With HSE06 on r2SCAN+rVV10 geometries, we obtain for an isolated slab with 6 metal-atom layers built from bulk ferroelectric Pca21 Hf₀.₅Zr₀.₅O₂ in the (100) orientation ([001] polar axis, Hf and Zr on alternating atomic planes, HCl adsorbed on both surfaces at 1 per 26 Å² each) (remark: not checked against measurements; sensitive to the arrangement of H; the k-mesh can miss a band edge) an ionization energy (IE) of the surface toward which the polarization points of 8.19 eV, an ionisation energy at the polarisation's negative face of 8.41 eV, an Eea (positively polarised face) of 3.40 eV, a χ (P⁻ surface) of 3.62 eV and a theoretical band gap (counting any surface states) of 4.79 eV.

Calculations on a slab model of the monoclinic HfO₂ (100) surface (P21/c, free-standing, 6 cation layers) (biaxially strained by -1.5%, no adsorbates) with one-shot HSE06 on r2SCAN+rVV10 orbitals and geometries (remark: not checked against measurements; the k-mesh can miss a band edge) yield a two-surface average ionization energy (IE) of 8.32 eV, an electron affinity averaged over both surfaces of 2.80 eV and a theoretical band gap (counting any surface states) of 5.51 eV.